formula & space group & functional & result \\
\hline
Li$_{2}$MgPaS$_{4}$ & I$\bar{4}$m2, tetragonal & DFT (r2SCAN) & closest Mg–S contact distance 2.58 Å; closest Li–S contact distance 2.68 Å; closest Pa–S contact distance 2.68 Å \\
Ti12NiIn3 & P4/mmm & DFT (r2SCAN) & closest Ti–Ni contact distance 2.72 Å; d$_{NN}$(Ti–Ti) 2.72 Å; closest Ti–In contact distance 2.95 Å \\
Bi$_{2}$PSr$_{6}$ & P2$_{1}$/c, monoclinic & r²SCAN+rVV10 & closest Sr–P contact distance 2.93 Å; closest Sr–Bi contact distance 3.37 Å \\
AlLi$_{2}$NiO$_{4}$ & P2/m, monoclinic & r²SCAN+U & closest Ni–O contact distance 1.88 Å; closest Al–O contact distance 1.90 Å; closest Li–O contact distance 1.98 Å \\
ScHfZn2 & P4/mmm & DFT (r2SCAN) & closest Hf–Zn contact distance 2.86 Å; closest Sc–Zn contact distance 2.86 Å \\
AlGeLa$_{2}$ & Amm2, orthorhombic & DFT (r2SCAN) & closest Al–Ge contact distance 2.62 Å; closest La–Ge contact distance 3.23 Å; closest La–Al contact distance 3.24 Å \\
I$_{5}$Rb$_{6}$ & C2/m, monoclinic & r²SCAN+rVV10 & closest Rb–I contact distance 3.64 Å \\
BBaRu & P4/nmm, tetragonal & r²SCAN+rVV10 & closest Ru–B contact distance 2.11 Å; closest Ba–B contact distance 3.17 Å \\